Relaxed structures from a DFT study of the gas-phase oxidative addition Pt(CH2CHCH2)2 + SiH4 → PtH(CH2CHCH2)2(SiH3)

They can include metastable forms and fragments. Learned potentials proposed many of the starting structures.

A free molecule (6 C, 14 H, 1 Pt and 1 Si atoms, singlet), relaxed in ωB97X-D3(BJ):
22
pbc="F F F"
Pt -0.131 0.146 0.267
C 1.49 -0.7 -1.103
H 2.071 0.184 -1.375
H 1.233 -1.372 -1.927
C 1.554 -1.227 0.201
H 1.231 -2.261 0.365
C 1.684 -0.371 1.343
H 2.372 0.48 1.301
H 1.594 -0.83 2.331
C -1.89 0.349 -0.95
H -2.633 0.941 -0.408
H -1.77 0.636 -1.999
C -1.767 -1.058 -0.642
H -1.385 -1.723 -1.425
C -1.805 -1.531 0.666
H -2.374 -1.008 1.438
H -1.54 -2.572 0.872
H -0.883 0.97 1.387
Si 0.592 2.337 -0.029
H -0.494 3.266 -0.451
H 1.66 2.431 -1.071
H 1.192 2.912 1.209
